amorphous indium gallium zinc oxide with an atomic ratio of In:Ga:Zn = 1:1:2, O atom (bonded to 1 In, 1 Ga and 2 Zn; 2.74 Å from the defect) at interstitial H (charge -1; as a hydroxyl; nearest metals Ga at 2.3 Å, Zn at 2.4 Å, Zn at 2.5 Å, Zn at 2.5 Å and In at 3.1 Å) by HSE06 on r2SCAN geometries (remark: such values missed their lab check; a learned potential made the glass; it may ionize in a larger cell; metals trap two of the electrons, and in HSE06 such forms are almost never as stable as charge +1) → C_Q (e²qQ/h) of ¹⁷O -2.32 MHz